According to DFT (LDA), monoclinic Mg2Hg3ZnTe6 (#8) has an avg. distance from Mg to its 4 NNs of 2.752 angstrom. At the DFT (PBEsol) level, monoclinic ordered Mg0.125Cd0.125Zn0.75O (#8) shows an avg. distance from Mg to its 4 NNs of 1.978 angstrom and an avg. distance from Cd to its 4 NNs of 2.151 angstrom.